[HSE12s] orthorhombic LaPdZn in Pnma, [001] axis strained uniaxially by +2%: computed energy band gap = 0.00 eV
[MACE-MPA-0 (machine-learned potential)] trigonal LuAlSi2 in P-3m1 (remark: without LO-TO splitting): ω_max(Γ) = 378 cm^-1